Simulation summary

| Compound | System | Functional | Remark | Result |
|---|---|---|---|---|
| reaction Ru(EtCp)2* → Ru(cyclo[C(CHCH3)CHCHCHCH])(EtCp)* + H* on Ru(0001) precovered with 0.6 (EtCp) per nm² | slab cell with a surface area of 1.59 nm² | RPBE//rev-vdW-DF2 | the reactant is unbound in this method, so this means little | reaction barrier measured from the adsorbed reactant 0.89 eV |
| clean Si(001)-(2×1) with a single subsurface Ge dopant atom just under the site | reaction BH3(g) → BH2* + H* (dissociative adsorption) at the two atoms of one dimer (bare Si and bare Si), in-plane supercell area 2.36 nm² | RPBE//r2SCAN+rVV10 | not checked against measurements | reactant adsorption energy (negative if bound) -1.62 eV; energy of reaction, from isolated reactants to product -1.61 eV |
| AlN(10-10), starting from the clean surface, with 2.2 N per nm² each exchanged for 3 Br | 0.93 nm² slab cell | HSE06//r2SCAN+rVV10 | - | valence-band maximum (VBM) of the upper half-slab on the absolute vacuum scale -7.29 eV; lowest unoccupied state in the upper half of the slab, referenced to the vacuum level -2.83 eV |
| gaseous ZrCl4(NCMe) | name: (acetonitrile)tetrachlorozirconium | B2GP-PLYP-D3(BJ)//ωB97X-D3(BJ) | not checked against measurements | IE_v 10.74 eV; adiabatic ionisation energy 9.63 eV; EA_v 0.58 eV; adiabatic electron affinity (AEA) with the anion as a loose complex of fragments 1.17 eV; vertical electron detachment energy of the weakly bound anionic fragment complex 2.49 eV |